* Au$_3$NbTe$_4$ (P-43m, No. 215), gold vacancy: r2SCAN+rVV10 with HSE06 band edges number of unpaired electrons in the 0 charge state 1, number of unpaired electrons in the -1 charge state 0.00
* Bi$_6$Ti$_3$TeO$_{18}$ (P1, No. 1), bismuth vacancy, site 1a: 0.28 0.48 0.61: r2SCAN with HSE06 band edges number of unpaired electrons in the +1 charge state 0.00, number of unpaired electrons in the 0 charge state 1, number of unpaired electrons in the -1 charge state 0.00, number of unpaired electrons in the -3 charge state 0.00
* Tb$_3$ONSe$_2$ (C2/m, No. 12), selenium vacancy, lattice site 4i, frac. coords [0.37, 0, 0.53]: r2SCAN with HSE06 band edges (remark: further charges may be stable) number of unpaired electrons in the +2 charge state 0.00, number of unpaired electrons in the +1 charge state 1, number of unpaired electrons in the 0 charge state 0.00
* Mg$_2$CdSe$_3$ (Cc, No. 9), lithium on the magnesium site, site 4a: 0 0.08 0: r2SCAN+rVV10 with HSE06 band edges number of unpaired electrons in the +1 charge state 0.00, number of unpaired electrons in the 0 charge state 1, number of unpaired electrons in the -1 charge state 0.00
* Ba$_2$TiS$_4$ (Pnma, No. 62), niobium on the titanium site: r2SCAN+rVV10 with HSE06 band edges (remark: further charges may be stable) number of unpaired electrons in the +1 charge state 0.00, number of unpaired electrons in the 0 charge state 1
* wurtzite GaN, titanium interstitial defect: r2SCAN with HSE06 band edges (remark: further charges may be stable) number of unpaired electrons in the +4 charge state 0.00, number of unpaired electrons in the +3 charge state 1, number of unpaired electrons in the +2 charge state 2
* scheelite-type YVO$_4$, vanadium self-interstitial: r2SCAN with HSE06 band edges number of unpaired electrons in the +5 charge state 0.00, number of unpaired electrons in the +4 charge state 1, number of unpaired electrons in the +3 charge state 2, number of unpaired electrons in the +2 charge state 1, number of unpaired electrons in the +1 charge state 2, number of unpaired electrons in the 0 charge state 3
* Ruddlesden-Popper Sr$_2$HfO$_4$, lanthanum on the strontium site: r2SCAN with HSE06 band edges (remark: further charges may be stable; The perfect crystal gains by a distortion that a defect or a carrier set off in another calculation, so it is probably unstable at 0 K, and these numbers are for the undistorted form) number of unpaired electrons in the +1 charge state 0.00, number of unpaired electrons in the 0 charge state 1
* MgZnSe$_2$ (R3m, No. 160), magnesium self-interstitial: r2SCAN+rVV10 with HSE06 band edges (remark: further charges may be stable) number of unpaired electrons in the +2 charge state 0.00, number of unpaired electrons in the +1 charge state 1
* Ba$_3$ZnON$_2$ (P4/mmm, No. 123), zinc vacancy: r2SCAN with HSE06 band edges number of unpaired electrons in the +3 charge state 1, number of unpaired electrons in the +2 charge state 2
* perovskite KMgF$_3$, hydrogen interstitial defect: r2SCAN with HSE06 band edges number of unpaired electrons in the +1 charge state 0.00, number of unpaired electrons in the 0 charge state 1, number of unpaired electrons in the -1 charge state 0.00
* Sr3CaO4 (Cmmm), Sr vacancy, site 2a at 0 0 0: r2SCAN with HSE06 band edges (remark: further charges may be stable) number of unpaired electrons in the -1 charge state 1, number of unpaired electrons in the -2 charge state 0.00